Computed values

monoclinic Ni3 Pd1 Si4 (Pm, monoclinic), -1.2% uniaxial strain along [010]
functional: GGA-PBEsol
longest Si bond length in the first coordination shell: 2.745 Å
mean ε_trans: 0.569 %

4H-SnS2
functional: HSE06@PBE
calculated direct band gap: 2.192 eV
experimental value: SnS2 (CdI2 type, P-3m1): smallest direct gap = 2.88 eV (single crystal, forbidden direct transitions, optical absorption)

trigonal Mg1 O3 Zn2 (P-3m1, trigonal), +3% biaxial strain in the (0001) plane
functional: rigid-ion Morse (force field)
atomic volume: 10 Å3/atom

Hf2Zr3Ti2N7 (C2/m), -1% uniaxial strain along [001]
functional: GGA-PBEsol
unit-cell parameter a: 10.48 Å
unit-cell parameter b: 3.154 Å
c: 9.342 Å
calculated density: 8.913 g/cm3
mean nearest-neighbour (NN) spacing: 2.168 Å
shortest Zr nearest-neighbour distance: 2.238 Å